Computed values

r2SCAN+U run on Ag3Fe2O5 (No. 12) (remark: the magnetic order is undecided) finished: largest site-resolved magnetic moment = 4.00 μB, magnetization = 0.00 T, energy gain of the FM state over the most stable alternative spin configuration = -17 meV per magnetic atom